Computed values

vdW-DF2 gives cubic CdScLaHg (space group No. 216) a DOS within ~0.2 eV of EF of 1.538 states/eV per atom and a mean Fermi velocity ⟨vF⟩ of 2.091 10⁵ m/s. r2SCAN predicts that cubic AlYLaZn (space group No. 216) has a DOS within ~0.2 eV of EF of 0.699 states/eV per atom and a mean Fermi velocity ⟨vF⟩ of 3.418 10⁵ m/s. BLYP predicts that tetragonal CuNiHf4 (space group No. 123) has a DOS within ~0.2 eV of EF of 0.635 states/eV per atom. r2SCAN+rVV10 predicts that tetragonal Sn3AgBa (space group No. 107) (keeping the BaCuSn3 lattice) has a DOS within ~0.2 eV of EF of 0.211 states/eV per atom.